{"compound": "ReTiSSe3", "space_group": "P3m1, #156", "method": "LDA (VWN)", "calculated bandgap [eV]": 0.00}
{"compound": "molybdenum mononitride", "space_group": "P6_3/mmc, #194", "system": "+1.5% uniaxial strain along [0001], other dimensions held", "experiment": "unstrained MoN (phase not stated): band gap = 0 eV (a metal, no gap)", "method": "r2SCAN", "calculated bandgap [eV]": 0.00}
{"compound": "SrSb", "space_group": "Immm", "method": "r2SCAN", "remark": "without LO-TO splitting", "ω_max(Γ) [1/cm]": 176}
{"compound": "PdLaTe", "space_group": "P-6m2, #187", "method": "AM05+SOC", "heat of formation [eV atom⁻¹]": -1.16}
{"compound": "CuRh2Mo", "space_group": "I4/mmm, #139", "method": "r2SCAN+SOC", "DOS within ~0.4 eV of EF [states/eV per atom]": 0.570}
{"compound": "monoclinic wolframite-type copper(II) tungstate", "system": "+3% biaxial strain in the (010) plane", "method": "PET-OMat-S (machine-learned potential)", "remark": "not the ground state", "minimum optical phonon frequency ω_min at the Γ point (imaginary modes negative) [1/cm]": 71.29}
{"compound": "tellurium trioxide", "space_group": "R-3c, #167", "system": "-2% biaxial strain in the (0001) plane", "method": "r2SCAN", "out-of-plane strain ε⊥ for the (0001) orientation [%]": 1.262}
{"compound": "Ag2SiSe3", "space_group": "P2_1/c, #14", "method": "PBEsol", "minimum optical phonon frequency ω_min at the Γ point (imaginary modes negative) [1/cm]": 29.66}